Calculated properties

orthorhombic BaGe2F6 (Immm, No. 71) by DFT-r2SCAN → volume 16.9 Å³/atom
Ca2Rh3Co (R-3m) by DFT-PBEsol → bulk modulus 130 GPa
trigonal Lu2Se3 (P-3m1, No. 164) by DFT-r2SCAN → volume 28.0 Å³/atom
tetragonal ZnTa2O6 (P42/mnm, No. 136), under uniaxial strain of -1.5% in the [001] direction by HSE06+BSE → refractive index at 589 nm with excitons 2.394